Computed values

monoclinic Sc2Ti2O7(1 1 1) surface (No. 12) / r²SCAN / surface energy 1.03 J m-2
Cu2Zn3NiV4O16 (C2/m) / r²SCAN+U / energy lowering from the most stable collinear to a spiral spin structure 1.2 meV per magnetic atom / spin-spiral rotation angle per unit length 226 ° per nm / spin-spiral period 16 Å / angular deviation δθ from collinearity for the nearest twisted spin pair in the magnetic spiral 66 deg